Relaxed structures from a DFT study of Ca on Ga's site next to Zn on Ga's site in Ga2O3 (C2/m); on the Ga site with 4 O at a mean 1.84 Å and the Ga site with 6 O at a mean 2.00 Å

They can include metastable forms, forms that only their symmetry keeps from distorting, and reference structures, such as a clean host or a free molecule. Many lattices were held, and may come from another functional. Learned potentials proposed many of the starting structures, and made any amorphous part.

A supercell with the defect (1 Ca, 66 Ga, 102 O and 1 Zn atoms, charge -1, net moment 1 μB), relaxed in HSE06:
170
Lattice="-3.3507 -4.5598 -11.2842 -1.3888 -12.1593 5.641 -10.8679 6.0797 -5.6454" pbc="T T T"
Ga -13.499 1.516 -15.264
O -13.051 -4.575 -13.499
O -13.072 -1.526 -13.494
O -13.046 1.528 -13.489
Ga -10.186 -3.061 -12.956
Ga -10.157 -0.022 -12.946
O -9.188 -4.574 -12.672
O -9.19 -1.561 -12.659
Ga -13.411 -6.093 -12.341
Ga -13.407 -3.05 -12.342
Ga -13.394 0.005 -12.332
O -11.508 -6.1 -11.651
O -11.53 -3.044 -11.665
O -11.522 -0.015 -11.655
O -5.377 -4.567 -11.647
O -13.575 -7.593 -10.953
O -7.435 -6.079 -10.932
O -13.572 -4.566 -10.931
O -7.44 -3.063 -10.91
O -13.584 -1.527 -10.93
Ga -11.697 -10.65 -10.25
Ga -11.677 -7.62 -10.255
Ga -11.693 -4.541 -10.268
Ga -11.694 -1.503 -10.251
Ga -5.544 -6.08 -10.214
Ga -5.523 -3.038 -10.24
Ga -11.707 1.539 -10.231
O -9.8 -4.527 -9.971
O -3.624 -6.081 -9.919
O -9.786 -1.511 -9.92
O -9.801 1.512 -9.894
O -9.76 -7.601 -9.742
Ga -8.782 -6.024 -9.654
Ga -8.785 -9.183 -9.642
Ga -8.793 -3.028 -9.622
Ga -8.787 0.004 -9.638
O -12.072 -9.127 -9.191
O -12.047 -12.174 -9.08
O -12.056 -6.065 -9.118
O -5.834 -4.545 -9.089
O -12.042 -3.024 -9.092
O -5.871 -1.53 -9.073
O -12.049 0.01 -9.084
O -5.883 -7.597 -9.046
O -12.029 3.055 -9.037
O -8.167 -9.401 -7.971
O -8.203 -5.814 -7.969
O -8.344 -2.971 -7.853
O -8.329 0.025 -7.858
O -8.29 -12.254 -7.847
Ga -5.437 -13.682 -7.301
Ga -5.456 -10.651 -7.308
Zn -11.739 -9.262 -7.343
Ga -5.378 -7.602 -7.272
Ga -11.743 -5.951 -7.34
Ga -5.434 -4.554 -7.307
Ga -11.578 -2.996 -7.319
Ga -5.437 -1.519 -7.3
Ga -11.584 0.022 -7.316
Ga -11.569 3.046 -7.276
O -4.447 -12.166 -7.026
O -10.535 -10.718 -7.004
O -4.432 -9.151 -7.025
O -10.858 -7.542 -6.969
O -4.423 -6.059 -7.028
O -10.616 -4.534 -7.043
O -4.442 -3.031 -7.005
O -10.59 -1.488 -7.025
O -10.586 1.525 -7.003
O -10.572 4.561 -7.036
Ca -8.629 -7.617 -6.799
Ga -8.667 -13.718 -6.67
Ga -8.664 -10.709 -6.697
Ga -8.662 -4.509 -6.698
Ga -2.547 -3.039 -6.669
Ga -8.675 -1.483 -6.692
Ga -8.674 1.535 -6.703
O -6.758 -13.714 -5.993
O -6.743 -10.699 -5.982
O -12.968 -6.035 -5.98
O -6.743 -4.509 -6
O -6.774 -1.497 -6.005
O -6.787 1.532 -6.009
O -13.009 -9.13 -5.905
O -6.593 -7.603 -5.89
O -8.815 -12.226 -5.262
O -2.734 -4.584 -5.268
O -8.834 -3.002 -5.294
O -2.739 -1.483 -5.258
O -8.838 0.008 -5.284
O -8.837 3.036 -5.291
O -8.786 -9.29 -5.219
O -8.794 -5.91 -5.234
Ga -6.922 -12.168 -4.587
Ga -6.929 -9.132 -4.585
Ga -13.094 -7.623 -4.603
Ga -6.931 -6.079 -4.594
Ga -6.935 -3.038 -4.61
Ga -6.953 0.002 -4.599
Ga -6.954 3.041 -4.595
O -11.097 -7.595 -4.477
O -4.996 -15.201 -4.269
O -5.004 -12.178 -4.253
O -11.176 -4.55 -4.285
O -11.155 -1.524 -4.291
O -5.049 0.012 -4.255
O -11.156 1.521 -4.272
O -5.012 -9.141 -4.226
O -5.025 -6.072 -4.227
O -5.03 -3.026 -4.247
Ga -4.005 -13.689 -3.967
Ga -4.028 -10.655 -3.966
Ga -10.158 -9.149 -4.018
Ga -4.049 -7.602 -3.979
Ga -10.154 -6.052 -4.014
Ga -4.05 -4.553 -3.967
Ga -10.171 -3.041 -4.001
Ga -4.06 -1.504 -3.961
Ga -10.179 -0.003 -3.983
Ga -10.164 3.036 -3.983
O -7.243 -10.662 -3.416
O -7.309 -7.601 -3.422
O -7.245 -4.538 -3.435
O -7.284 -1.523 -3.441
O -7.305 1.514 -3.442
O -3.579 -13.669 -2.184
O -3.567 -10.648 -2.187
O -9.751 -9.106 -2.23
O -3.579 -7.6 -2.202
O -9.742 -6.087 -2.234
O -3.579 -4.548 -2.197
O -9.714 -3.043 -2.229
O -3.581 -1.525 -2.198
O -3.573 1.49 -2.199
Ga -6.827 -7.594 -1.661
Ga -6.805 -4.558 -1.673
Ga -6.828 -1.531 -1.672
Ga -6.826 -10.631 -1.648
O -5.851 -12.155 -1.351
O -5.837 -9.113 -1.358
O -5.826 -6.081 -1.379
O -11.962 -4.561 -1.385
O -5.839 -3.036 -1.313
Ga -10.057 -7.596 -1.063
Ga -10.05 -4.561 -1.068
Ga -3.968 -12.157 -1.017
Ga -3.93 -9.112 -1.039
Ga -3.921 -6.078 -1.048
Ga -3.918 -3.04 -1.036
Ga -3.921 -0.013 -1.037
O -2.044 -9.105 -0.366
O -8.178 -7.607 -0.379
O -2.043 -6.072 -0.368
O -8.161 -4.556 -0.414
O -2.034 -3.035 -0.333
O -10.23 -6.097 0.328
O -4.113 -10.617 0.384
O -4.094 -7.595 0.373
O -4.091 -4.555 0.352
Ga -2.2 -7.605 1.04
Ga -2.219 -10.637 1.064
Ga -2.209 -4.559 1.07
O -6.443 -6.121 1.314
O -6.438 -9.121 1.378
Ga -5.449 -10.632 1.679
Ga -5.432 -7.61 1.681
O -2.511 -12.18 2.206
O -2.541 -9.122 2.208
O -2.491 -6.097 2.19
Ga -2.082 -12.159 3.985
